First-principles data

compound & symmetry & functional & remark & mixing energy relative to HfTaNb and HfMoNb in the P4/nmm structure [meV/atom] \\
\hline
Nb2MoTaHf2 & Imma, #74 & LDA & doubtful: it includes the strain energy of another functional's geometry & 14.55 \\